DFT results

MgAg5Bi2Se8 (I-4m2), widely separated impurity pair | r2SCAN | lattice parameter a 8.642 angstrom | lattice parameter c 24.45 angstrom | minimum Mg–Mg separation 7.486 angstrom
Zr2In9 (P-3), neutral In vacancy (10-fold site), 33-atom cell, In-rich | LDA (remark: doubtful: it includes the strain energy of another functional's geometry) | formation energy 0.68 eV
Ni3Cu4 (I4/mmm), neutral Cu vacancy (site 2 of 2), supercell of 35 atoms, under nickel-rich conditions | r2SCAN | formation energy 1.45 eV
In3Ga3AsSb5 (Cm), neutral Ga vacancy (next to 2 As and 2 Sb), 36-atom cell | HSE06 | electronic density of states near the Fermi level (within about 0.4 eV) 0.255 states/eV per atom
SrPd4Ag (F-43m) | HSE06 | electronic density of states near the Fermi level (within about 0.4 eV) 0.480 states/eV per atom | Voigt–Reuss–Hill shear modulus 29.96 GPa | aggregate Young's modulus Y (VRH) 81.69 GPa | second-order elastic constant C11 137.1 GPa | second-order elastic constant C12 80.81 GPa | second-order elastic constant C44 31.25 GPa
Mn2Fe3Ge3 (R-3m) | PET-OMat-S (machine-learned potential) | Voigt–Reuss–Hill shear modulus 93.73 GPa | aggregate Young's modulus Y (VRH) 244.4 GPa | ω_max(Γ) of the simulation cell 307.4 cm-1 | E_mix (ref. Mn5Ge3 and Fe5Ge3, both Im-3m) -19.07 meV/atom | Voigt-Reuss-Hill Poisson ratio ν_VRH 0.303 | longitudinal wave velocity of the polycrystalline aggregate 6.141 km/s
Zr2TiIn (P4/mmm) | r2SCAN | lattice parameter a 4.385 angstrom | lattice parameter c 4.343 angstrom
HfSn3O8 (Immm), neutral O vacancy (site 1 of 3), 24-site supercell | LDA | computed largest energy gap near the Fermi level 0.451 eV | computed energy gap between occupied and unoccupied states 0.451 eV
Cu2BiInSe4 (I-42m), Cd-on-Bi substitution, 1-in-4 replacement | HSE06 | computed largest energy gap near the Fermi level 1.141 eV | computed energy gap between occupied and unoccupied states 0.000 eV
Zr3S (I-4) | PBEsol (remark: without LO-TO splitting) | highest phonon wavenumber at q = 0 (without LO–TO splitting) 304 cm-1
MgRhF6 (R-3) | r2SCAN | computed largest energy gap near the Fermi level 2.026 eV | computed energy gap between occupied and unoccupied states 0.337 eV
ZrTiSe4 (P2/m) | vdW-DF2 | electronic density of states near the Fermi level (within about 0.4 eV) 0.282 states/eV per atom